At the ωB97M(2)//PBE0-D3(BJ) level, the gas-phase reaction NbCl4(OtBu) → NbCl4 + OtBu (remark: not checked against measurements) shows a bond dissociation enthalpy at 298 K of 346.8 kJ/mol.
According to PBE0-D3(BJ)//ωB97X-D3(BJ), the gas-phase ion-pair formation e⁻ + WCl5(OiPr) → WCl5⁻ + OiPr⁺ (rearranged) + e⁻ (remark: not checked against measurements) has a thermochemical threshold energy at 0 K of 5.22 eV.
According to HSE06 on r2SCAN+rVV10 geometries, polar orthorhombic (Pca21) HfO₂ with Al on 3.12% of the cation sites and F on 1.56% of the anion sites (zero external stress, single Hf₃₁AlO₆₃F SQS cell, concerted ferroelectric switching by O migration across the cation layers via Pbcm) (remark: not checked against measurements) has a switching barrier of 190.8 meV per formula unit.
According to transition-state theory on r2SCAN+rVV10, the reaction Hf(NMe2)4 → Hf(NMe2)3* + NMe2* (Hf(NMe2)4 = tetrakis(dimethylamido)hafnium) at a full inhibitor layer of acetic acid (bound by AcOH + OH* → C2H3O2* + H2O; 5.6 per nm²) on Cu₂O(100) surface bearing 5.6 bridging OH groups per nm², representing the native oxide of copper (at a gas pressure of 10 Pa, in a 1.43 nm² simulation cell) (remark: not checked against measurements; a surface atom is drawn up, over an unknown barrier; from a constrained structure, not a true saddle; its electronic state is in doubt; with estimated vibrations) has a log10 of the prefactor of the reaction from the adsorbed state in s⁻¹ (250 °C) of 13.6 and a log10 of the rate constant of the reaction from the adsorbed state in s⁻¹ (250 °C) of -4.0.
According to DFT-HSE06, polar orthorhombic (Pca21) HfO2 with La on 12.5% of the cation sites and W on 6.25% of the cation sites (stress-free, one quasi-random Hf26La4W2O64 cell, single domain, axis 1 the long one and 3 along the polarization as counted from fluorite) (remark: not checked against measurements) has an elastic constant C11 of 213 GPa, an elastic constant C22 of 342 GPa, an elastic constant C33 of 332 GPa, an elastic constant C23 of 123 GPa, an elastic constant C13 of 53 GPa and an elastic constant C12 of 102 GPa.
According to PBE0-D3(BJ)//ωB97X-D3(BJ), the gas-phase dissociative ionization e⁻ + LaH(vinyl)2 → La(vinyl)2⁺ + H + 2 e⁻ (remark: not checked against measurements) has a thermochemical threshold energy at 0 K of 7.64 eV.
According to scalar-relativistic PBE0, an isolated pair of neutral Fe and Ge atoms (lowest electronic state found, relative to the separate atoms) (remark: not checked against measurements) has an interaction energy (0.6 Å apart) of 712.5 eV, an interaction energy (0.7 Å apart) of 426.1 eV, an interaction energy (0.8 Å apart) of 259.8 eV, an interaction energy (0.9 Å apart) of 158.5 eV, an interaction energy (1 Å apart) of 97.46 eV and an interaction energy (1.1 Å apart) of 60.18 eV.
At the r2SCAN+rVV10 on r2SCAN geometries level, interstitially incorporated Al in H-containing amorphous SiOCN (11% H) (EF = Eg/2 above the VBM) (remark: not checked against measurements; the glass is a bond-switching model) shows a most stable charge state of 1 e.